Simulation summary

- an isolated pair of neutral Lu and Pb atoms, lowest electronic state found, classical scattering by the repulsive part of the potential, by centre-of-mass energy: scalar-relativistic r²SCAN (remark: not checked against measurements) diffusion cross section at 100 eV 5.90 Å², diffusion cross section at 300 eV 3.82 Å², diffusion cross section at 1000 eV 2.24 Å², diffusion cross section at 3000 eV 1.31 Å²